{"formula": "F5ORb3Ru", "sg": "#107", "xc": "r²SCAN", "effective hole mass parallel to the ab plane [mₑ]": 15}
{"formula": "SrLaCrSnO6", "sg": "Pc", "xc": "r2SCAN+U", "dE_g/dP [meV/GPa]": 19.7, "computed hydrostatic deformation potential of the gap (dE_g/dlnV) [eV]": -3.40, "computed direct band gap deformation potential ∂Eg,dir/∂ln V [eV]": -3.30, "d ln M/d ln V": 0.14, "B [GPa]": 173}
{"formula": "Fe4Co8GaSi3", "sg": "R-3m", "xc": "r²SCAN", "net magnetic moment μ [μB per atom]": 1.44}
{"formula": "sodium indium bromide (NaInBr4)", "sg": "#19", "xc": "r2SCAN+rVV10", "shear modulus [GPa]": 6.6, "E [GPa]": 17.1, "Poisson's ratio σ": 0.30, "density ρ [g/cc]": 4.04, "B [GPa]": 14.0, "universal elastic anisotropy index": 0.11}
{"formula": "TiMoSi", "sg": "Pnma", "xc": "r²SCAN", "elastic constant C44 [GPa]": 117, "elastic constant C55 [GPa]": 105, "elastic constant C66 [GPa]": 136}
{"formula": "NO4Y", "sg": "#54", "xc": "r2SCAN+rVV10", "B0 [GPa]": 66}
{"formula": "Sr2Au4InGe3", "sg": "P-4m2", "xc": "r²SCAN", "reflectance (λ = 450 nm) [%]": 46, "reflectance (λ = 550 nm) [%]": 50, "reflectance (λ = 633 nm) [%]": 53, "reflectance (λ = 650 nm) [%]": 55}
{"formula": "Zr2Pt9Cu intermetallic", "sg": "#123", "xc": "r²SCAN", "B0 [GPa]": 238}
{"formula": "europium tungsten oxide (Eu2W3O12)", "sg": "#15", "xc": "r²SCAN", "elastic constant C44 [GPa]": 33.3, "elastic constant C55 [GPa]": 25.0, "elastic constant C66 [GPa]": 41.7, "elastic constant C15 [GPa]": 3.7, "elastic constant C25 [GPa]": 5.3, "elastic constant C35 [GPa]": -12.2}
{"formula": "BaAu4Sn", "sg": "C2/m", "xc": "r²SCAN", "Vzz(Ba) [×10²¹ V/m²]": -7.45, "quadrupole asymmetry parameter for barium": 0.22, "Ba quadrupolar coupling constant CQ (absolute value) [MHz]": 42.5, "highest-frequency Ba NQR line [MHz]": 21.4, "Vzz(Sn) [×10²¹ V/m²]": 6.33, "quadrupole asymmetry parameter for tin": 0.54}
{"formula": "lanthanum rhodium gold arsenide (La2Rh3AuAs4)", "sg": "#115", "xc": "r²SCAN", "distance between the nearest rhodium and arsenic atoms [Å]": 2.44, "distance between the nearest gold and arsenic atoms [Å]": 2.62, "distance between the nearest lanthanum and arsenic atoms [Å]": 3.27}
{"formula": "Ca2LaIn9", "sg": "P4/mmm", "xc": "r²SCAN", "ε2^inter(0.5 eV)": 90, "ε2^inter(0.75 eV)": 62, "ε2^inter(1 eV)": 57, "ε2^inter(1.25 eV)": 53, "ε2^inter(1.5 eV)": 37, "ε2^inter(2 eV)": 16}